amorphous SiO₂ film surface with an areal OH density of 4.1/nm², reaction O-H* + Mo(C6H6)2 → O-Mo(C6H6)(C6H6·H)* at a full inhibitor layer of (dimethylamino)trimethylsilane (bound by SiMe3(NMe2) + H* → SiC3H9* + C2H7N; 2.8 per nm²), slab cell with a surface area of 1.45 nm² by rev-vdW-DF2//r2SCAN+rVV10 (remark: not checked against measurements; a spectator ligand has slipped on or left its metal; a structure isn't fully relaxed; one patch of a glass that a learned potential made; the slab has a lower form) → TS energy relative to separated reactants 2.95 eV, transition-state energy difference between the inhibited and uninhibited surfaces (inhibited − uninhibited, each at its best site) 2.94 eV, reaction energy to the adsorbed products, relative to the separated reactants 1.79 eV